Relaxed structures from a DFT study of HfH(NH2) adsorbed on Hf/N-terminated HfN(100)

They can include metastable forms and reference structures, such as a clean host or a free molecule. Learned potentials proposed many of the starting structures, and made any amorphous part.

A slab (H3Hf41N41), relaxed in rev-vdW-DF2 with the first 40 atoms held:
85
Lattice="10.1277 0 0 0 10.1277 0 0 0 25" pbc="T T F"
N 0.01 0 6
Hf 5.074 0 6
N 3.048 1.013 6
Hf 8.112 1.013 6
Hf 1.023 2.026 6
N 6.087 2.026 6
Hf 4.061 3.038 6
N 9.125 3.038 6
N 2.035 4.051 6
Hf 7.099 4.051 6
Hf 0.01 5.064 6
N 5.074 5.064 6
Hf 3.048 6.077 6
N 8.112 6.077 6
N 1.023 7.089 6
Hf 6.087 7.089 6
N 4.061 8.102 6
Hf 9.125 8.102 6
Hf 2.035 9.115 6
N 7.099 9.115 6
Hf 0.01 0 8.265
N 5.074 0 8.265
Hf 3.048 1.013 8.265
N 8.112 1.013 8.265
N 1.023 2.026 8.265
Hf 6.087 2.026 8.265
N 4.061 3.038 8.265
Hf 9.125 3.038 8.265
Hf 2.035 4.051 8.265
N 7.099 4.051 8.265
N 0.01 5.064 8.265
Hf 5.074 5.064 8.265
N 3.048 6.077 8.265
Hf 8.112 6.077 8.265
Hf 1.023 7.089 8.265
N 6.087 7.089 8.265
Hf 4.061 8.102 8.265
N 9.125 8.102 8.265
N 2.035 9.115 8.265
Hf 7.099 9.115 8.265
Hf 5.083 0.012 10.521
Hf 8.108 1.041 10.528
Hf 1.004 2.034 10.524
Hf 4.089 3.049 10.526
N 5.076 5.061 10.542
Hf 10.111 5.053 10.528
Hf 3.066 6.068 10.528
Hf 6.091 7.061 10.528
Hf 9.117 8.09 10.522
Hf 2.036 9.113 10.518
N 3.046 1.02 10.558
N 6.089 2.027 10.565
N 9.127 3.04 10.551
N 2.036 4.05 10.555
Hf 7.101 4.05 10.626
N 8.107 6.075 10.564
N 1.025 7.081 10.558
N 4.067 8.105 10.556
N 7.1 9.115 10.562
N 0.005 10.126 10.555
Hf 3.035 1.006 12.702
Hf 2.036 4.05 12.695
Hf 1.037 7.096 12.704
Hf 4.058 8.114 12.702
Hf 7.099 9.113 12.707
Hf 0.015 10.115 12.699
N 8.123 0.981 12.81
N 1.044 2.015 12.832
Hf 6.06 1.972 12.808
N 4.023 3.02 12.794
Hf 9.168 3.014 12.84
N 7.092 4.055 12.812
N 0.042 5.077 12.808
Hf 5.022 5.092 12.821
N 3.029 6.087 12.842
Hf 8.146 6.127 12.808
N 6.076 7.128 12.797
N 2.035 9.114 12.842
N 9.131 8.113 12.857
N 5.067 10.116 12.857
H 5.259 4.97 14.834
Hf 7.078 4.064 14.862
N 8.996 3.107 15.164
H 9.018 2.168 15.582
H 9.76 3.651 15.582

A slab (H3Hf41N41), relaxed in rev-vdW-DF2 with the first 40 atoms held:
85
Lattice="10.1277 0 0 0 10.1277 0 0 0 25" pbc="T T F"
N 0.01 0 6
Hf 5.074 0 6
N 3.048 1.013 6
Hf 8.112 1.013 6
Hf 1.023 2.026 6
N 6.087 2.026 6
Hf 4.061 3.038 6
N 9.125 3.038 6
N 2.035 4.051 6
Hf 7.099 4.051 6
Hf 0.01 5.064 6
N 5.074 5.064 6
Hf 3.048 6.077 6
N 8.112 6.077 6
N 1.023 7.089 6
Hf 6.087 7.089 6
N 4.061 8.102 6
Hf 9.125 8.102 6
Hf 2.035 9.115 6
N 7.099 9.115 6
Hf 0.01 0 8.265
N 5.074 0 8.265
Hf 3.048 1.013 8.265
N 8.112 1.013 8.265
N 1.023 2.026 8.265
Hf 6.087 2.026 8.265
N 4.061 3.038 8.265
Hf 9.125 3.038 8.265
Hf 2.035 4.051 8.265
N 7.099 4.051 8.265
N 0.01 5.064 8.265
Hf 5.074 5.064 8.265
N 3.048 6.077 8.265
Hf 8.112 6.077 8.265
Hf 1.023 7.089 8.265
N 6.087 7.089 8.265
Hf 4.061 8.102 8.265
N 9.125 8.102 8.265
N 2.035 9.115 8.265
Hf 7.099 9.115 8.265
N 3.046 1.01 10.542
Hf 8.124 1.004 10.521
Hf 1.034 1.998 10.526
Hf 4.053 3.021 10.528
Hf 7.098 4.051 10.518
Hf 0.019 5.083 10.524
Hf 3.038 6.103 10.528
Hf 6.074 7.098 10.521
Hf 9.153 8.106 10.528
Hf 5.045 10.124 10.527
N 6.089 2.02 10.555
N 9.132 3.041 10.558
N 2.035 4.051 10.555
N 5.066 5.062 10.558
N 8.11 6.082 10.555
N 1.024 7.087 10.551
N 4.06 8.107 10.564
Hf 2.035 9.114 10.626
N 7.1 9.114 10.563
N 0.012 10.125 10.565
Hf 6.098 2.029 12.702
Hf 9.118 3.051 12.702
Hf 2.035 4.051 12.695
Hf 5.081 5.049 12.704
Hf 8.099 6.072 12.699
Hf 7.098 9.115 12.707
N 5.113 0.011 12.796
Hf 10.084 0.026 12.808
Hf 3.077 1.064 12.821
N 1.005 2.063 12.795
N 4.071 3.058 12.842
N 7.099 4.052 12.843
N -0.001 5.043 12.831
N 3.061 6.045 12.808
Hf 0.999 7.047 12.839
Hf 4.111 8.068 12.808
N 9.094 8.091 12.81
N 2.039 9.122 12.812
N 8.101 1.019 12.857
N 6.098 7.083 12.858
H 2.956 0.829 14.834
Hf 2.05 9.137 14.862
N 1.092 7.219 15.164
H 1.639 6.457 15.582
H 0.156 7.194 15.586
